Formula	Symmetry	Theory	V/N [Å^3/atom]
Nb₄C₃	R3m	r2SCAN	12.5
Zn₂SSe	Pmm2	PET-MAD-S 1.6+D3(BJ) (machine-learned potential)	20.8